Simulation summary

| Formula | Space group | System | Method | Result |
|---|---|---|---|---|
| Fe8Al | I4/mmm | - | BLYP | DOS within ~0.4 eV of EF 1.068 states/eV per atom; degree of spin polarisation around EF -1.90 %; largest local magnetic moment (spin contribution) 2.203 μ_B |
| Sc2MoSi2 | P4/mbm | Ta substituting for Sc, 1 in 12 | r2SCAN | DOS within ~0.4 eV of EF 0.535 states/eV per atom |
| HfTiN2 | R-3m | C substituting for N, 1 in 14 | HSE06 | DOS within ~0.4 eV of EF 0.302 states/eV per atom |
| lanthanum bismuth oxide La3BiO | R-3m, #166 | F at the O position, 1 in every 7 substituted | HSE06 | DOS within ~0.4 eV of EF 0.889 states/eV per atom |